Simulation summary

- CeTiO3Cl (C2/m): r²SCAN+U d<sub>NN</sub>(Ti–O) 1.86 Å, d<sub>NN</sub>(Ce–O) 2.25 Å, d<sub>NN</sub>(Ce–Cl) 3.03 Å
- tetragonal ScRh<sub>2</sub>PdB (P4/mmm, no. 123): r²SCAN d<sub>NN</sub>(Pd–B) 2.06 Å, d<sub>NN</sub>(Rh–B) 2.06 Å, d<sub>NN</sub>(Sc–Pd) 2.91 Å
- Ca2Al (I4/mmm): r²SCAN d<sub>NN</sub>(Ca–Al) 3.22 Å
- hexagonal Pu<sub>2</sub>H<sub>3</sub>Se (P6<sub>3</sub>/mmc, no. 194): r²SCAN d<sub>NN</sub>(Pu–H) 2.31 Å, nearest-neighbour H–H distance 2.49 Å, d<sub>NN</sub>(Pu–Se) 3.03 Å
- La2ScP3 (P-3m1): r²SCAN d<sub>NN</sub>(Sc–P) 2.78 Å, d<sub>NN</sub>(La–P) 2.98 Å
- Sc4Pd15In (P4/mmm): r²SCAN nearest-neighbour Pd–Pd distance 2.80 Å, d<sub>NN</sub>(Sc–Pd) 2.80 Å, d<sub>NN</sub>(Pd–In) 2.81 Å
- orthorhombic Sr2Si (Pnma): r²SCAN d<sub>NN</sub>(Sr–Si) 3.18 Å
- C14H18Cl2HgN2 (P-4b2): r²SCAN+rVV10 d<sub>NN</sub>(H–C) 1.08 Å, d<sub>NN</sub>(N–C) 1.34 Å, nearest-neighbour C–C distance 1.39 Å, d<sub>NN</sub>(N–Hg) 2.28 Å, d<sub>NN</sub>(H–Cl) 2.59 Å
- monoclinic Ag<sub>3</sub>CuCl<sub>8</sub> (C2/m, no. 12): r²SCAN+U+rVV10 d<sub>NN</sub>(Cu–Cl) 2.29 Å, d<sub>NN</sub>(Ag–Cl) 2.45 Å
- K2Ge(OH)6 (R-3): r²SCAN d<sub>NN</sub>(O–H) 0.97 Å, d<sub>NN</sub>(Ge–O) 1.91 Å, d<sub>NN</sub>(K–O) 2.73 Å
- orthorhombic NdIr<sub>2</sub>B<sub>2</sub> (Fddd, no. 70): r²SCAN d<sub>NN</sub>(Ir–B) 2.08 Å, d<sub>NN</sub>(Nd–B) 3.01 Å
- trigonal Pt<sub>2</sub>InSe<sub>3</sub> (P-3m1, no. 164): r²SCAN d<sub>NN</sub>(Pt–Se) 2.49 Å, d<sub>NN</sub>(Pt–In) 2.83 Å